DFT results

Crystal	Symmetry	System	Functional	Remark	Result
BaH2TeO2F4	Pmn21	Al substituting for Te, 1 in 4	HSE06 hybrid DFT	-	⟨d_NN⟩ (dopant site, 5-fold coordination) 1.802 Å; per-atom volume change ΔV/V_0 0.156 %
Sr2Rh2Ga3 intermetallic	C2/m	Pd_{Rh} center, 1 in 8	r2SCAN meta-GGA	-	⟨d_NN⟩ (dopant site, 5-fold coordination) 2.613 Å; per-atom volume change ΔV/V_0 0.520 %
Cd2SnO4	Pbam	Br substituting for O (5-fold site), 12.5% Br	r2SCAN meta-GGA	-	⟨d_NN⟩ (dopant site, 5-fold coordination) 2.968 Å; per-atom volume change ΔV/V_0 18.59 %
MnCoNiSe3 (manganese cobalt nickel selenide)	-	P_{Se} center (next to 2 Mn and 3 Ni) in a sheet, 1 in 18	r2SCAN meta-GGA	doubtful	⟨d_NN⟩ (dopant site, 5-fold coordination) 2.328 Å
FeSi2 (iron silicide)	P4/mmm	Ni_{Si} center, 1 in 16	r2SCAN meta-GGA	doubtful: the result may have an error that comes from the set-up or the analysis	⟨d_NN⟩ (dopant site, 5-fold coordination) 2.454 Å
stibnite Sb2S3	Pnma	Be_{Sb} center (5-fold site), 1 in 16	r²SCAN+rVV10	doubtful: a label or description may not fit the structure that was computed	⟨d_NN⟩ (dopant site, 5-fold coordination) 2.477 Å
Hf8C3N4	C2/m	Sn_{Hf} center (next to 1 C and 4 N), 1 in 16	r2SCAN meta-GGA	doubtful: the result may have an error that comes from the set-up or the analysis	⟨d_NN⟩ (dopant site, 5-fold coordination) 2.562 Å